Calculations on B5C2 (space group Aea2) with r²SCAN yield an average volume per atom of 7.0 Å³ per atom.

Calculations on Ga3PdV4 (space group P-4m2) (double counting: fixed, bands: pbesol, kelvin: 600) with PBEsol+DMFT at 600 K with a fixed double counting, paramagnetic yield a DMFT bandgap Eg in the PM phase of 0.0 eV, an effective mass enhancement from dynamical mean-field theory of 1.38, a DMFT electronic specific heat coefficient per formula unit of 27.1 mJ/(mol K²), a largest long-lived local moment along one axis in paramagnetic DMFT of 0.36 Bohr magnetons and a highest DMFT-calculated instantaneous local moment along the quantization axis of 1.91 Bohr magnetons.

Calculations on Mn2HfSi2O9 (space group Cm) with r²SCAN+U+rVV10 yield a compression modulus of 75 GPa.

Calculations on TiLiO2 (space group C2/m) with PBEsol yield an average volume per atom of 8.7 Å³ per atom.

Calculations on MgCu2SiTe4 (space group Pmn2_1) with r²SCAN+rVV10 yield a calculated density of 5.22 g/cm³, a decomposition energy ΔEd (compound minus competing phases) of 27 meV per atom and a cohesive energy of the solid of 3.43 eV atom⁻¹.

With r²SCAN+rVV10, we obtain for PtZr2Sb4 (space group P-4m2) a calculated density of 8.84 g/cm³, a decomposition energy ΔEd (compound minus competing phases) of 141 meV per atom, a cohesive energy of the solid of 4.79 eV atom⁻¹ and a DOS at EF of 0.30 per eV per atom.

Calculations on ZrK2Rb2Po4 (space group P-4) with r²SCAN yield an average volume per atom of 48.0 Å³ per atom.

With r²SCAN, we obtain for Ga4CrGe (space group P222_1) a net magnetization of 0.00 μ_B/atom.